First-principles data

crystal	space group	method	result
triclinic NiV2Te2O10	P-1, no. 2	r²SCAN+DMFT at 600 K with no U on the anions	optical absorption edge of the insulator at α = 5 μm⁻¹ from dynamical mean-field theory 2.5 eV; DMFT-calculated solar absorptivity at a film thickness of 200 nm 22 %; optical absorption coefficient α at λ = 633 nm (DMFT) 0.0 per μm; 633 nm optical reflectivity within DMFT 22 %; paramagnetic-phase gap from DMFT optics 2.1 eV
calcite-type chromium borate	-	r²SCAN+DMFT at 600 K with no U on the anions	optical absorption edge of the insulator at α = 5 μm⁻¹ from dynamical mean-field theory 3.3 eV; solar-weighted absorptance of the 200-nm-thick insulator film from dynamical mean-field theory 5 %; optical absorption coefficient α at λ = 633 nm (DMFT) 0.0 per μm; 633 nm optical reflectivity within DMFT 12 %; E_g from paramagnetic DMFT optics 2.8 eV
rhombohedral GaVO3	R-3, no. 148	r²SCAN+DMFT at 600 K with no U on the anions	optical absorption edge of the insulator at α = 5 μm⁻¹ from dynamical mean-field theory 1.0 eV; DMFT-calculated solar absorptivity at a film thickness of 200 nm 58.8 %; optical absorption coefficient α at λ = 633 nm (DMFT) 4.3 per μm; 633 nm optical reflectivity within DMFT 15 %
MgV2O5	Cmcm	r²SCAN+DMFT at 600 K with no U on the anions	optical absorption edge of the insulator at α = 5 μm⁻¹ from dynamical mean-field theory 1.9 eV; DMFT-calculated solar absorptivity at a film thickness of 200 nm 36 %; optical absorption coefficient α at λ = 633 nm (DMFT) 6.3 per μm; 633 nm optical reflectivity within DMFT 14 %
trigonal MnPdTeO6	P-31c, no. 163	PBEsol+DMFT at 600 K with no U on the anions	optical absorption edge of the insulator at α = 5 μm⁻¹ from dynamical mean-field theory 1.6 eV; optical absorption coefficient α at λ = 633 nm (DMFT) 17.8 per μm; 633 nm optical reflectivity within DMFT 31 %; paramagnetic-phase gap from DMFT optics 1.6 eV; DMFT-calculated solar absorptivity at a film thickness of 200 nm 53.1 %
orthorhombic nickel chromate (NiCrO4)	Cmcm, no. 63	r²SCAN+DMFT at 600 K with no U on the anions	optical absorption edge of the insulator at α = 5 μm⁻¹ from dynamical mean-field theory 2.1 eV; solar-weighted absorptance of the 200-nm-thick insulator film from dynamical mean-field theory 35 %; optical absorption coefficient α at λ = 633 nm (DMFT) 3.3 per μm; 633 nm optical reflectivity within DMFT 24 %; E_g from paramagnetic DMFT optics 1.9 eV
Mn3(BO3)2	Pnnm	PBEsol+DMFT at 600 K with no U on the anions	optical absorption edge of the insulator at α = 5 μm⁻¹ from dynamical mean-field theory 4.8 eV; optical absorption coefficient α at λ = 633 nm (DMFT) 0.0 per μm; 633 nm optical reflectivity within DMFT 9 %; paramagnetic-phase gap from DMFT optics 3.0 eV; solar-weighted absorptance of the 200-nm-thick insulator film from dynamical mean-field theory 0.00 %
monoclinic ScV2O6	Cm, no. 8	r²SCAN+DMFT at 600 K with no U on the anions	optical absorption edge of the insulator at α = 5 μm⁻¹ from dynamical mean-field theory 3.6 eV; solar-weighted absorptance of the 200-nm-thick insulator film from dynamical mean-field theory 36 %; optical absorption coefficient α at λ = 633 nm (DMFT) 2.5 per μm; 633 nm optical reflectivity within DMFT 14 %